DFT results

Crystal & Space group & System & Theory & Result \\
\hline
TiMoCo & Ima2, no. 46 & - & RPBE & density of states within about 0.2 eV of the Fermi level 1.035 states/eV per atom \\
Fe$_2$CoNi & P4/mmm, no. 123 & (110) surface, 6.2 Å thin film & AM05 & density of states within about 0.2 eV of the Fermi level 0.952 states/eV per atom; spin polarisation near the Fermi level -58.63 %; largest spin moment on one atom 2.930 μB \\